Calculations on Sn2Ge3SiN8 (space group R3m) (+1.5% axial strain in the [0001] direction) with DFT (PBEsol) yield a strain energy E_s of 2.961 meV atom⁻¹ and a uniaxial stress (tension positive) of 5.772 GPa.
With DFT (PBEsol), we obtain for TaAgO3 (space group C2/m) (-1.6% isotropic strain within the (010) plane) a strain energy E_s of 4.103 meV atom⁻¹ and a half-trace of the in-plane stress tensor (compression negative) of -2.895 GPa.
Calculations on HgMgLi2F6 (space group R3) (uniaxial [0001] strain of +3%, laterally clamped) with MACE-MPA-0 (machine-learned potential) yield a strain energy E_s of 2.132 meV atom⁻¹ and a uniaxial stress (tension positive) of 1.762 GPa.
Calculations on sphalerite ZnTe (-1% isotropic strain within the (001) plane) with DFT-LDA yield a strain energy E_s of 1.285 meV atom⁻¹ and a half-trace of the in-plane stress tensor (compression negative) of -0.765 GPa.